Computed values

formula	symmetry	functional	remark	net spin moment [Bohr magnetons per atom]
KGaS2	I-42d	GGA-PBE	-	0.0
CrRuBr6	R3	r²SCAN+U+rVV10	-	0.0
LaTe2	P-62m	GGA-PBE	-	0.0
B2BaH2O5	Cm, No. 8	GGA-PBE	-	0.0
MnO4Ru2	I41md, No. 109	r²SCAN+U	the magnetic order is undecided	0.0
CsCuK2O2	P42/m, No. 84	r²SCAN	-	0.0
AsS4Tl5	Cm, No. 8	GGA-PBEsol	-	0.0
Cs2VAl2As4	P42/mcm	r²SCAN+rVV10	the magnetic order is undecided	0.1
CuF4Na	P21/c, No. 14	r²SCAN	-	0.0
CuSiO3 (copper metasilicate)	Pmma, No. 51	vdW-DF3-opt2	-	0.0
PdScZn	Cmcm, No. 63	r²SCAN	-	0.0
CaCO3 (calcium carbonate)	P21/c, No. 14	r²SCAN	-	0.0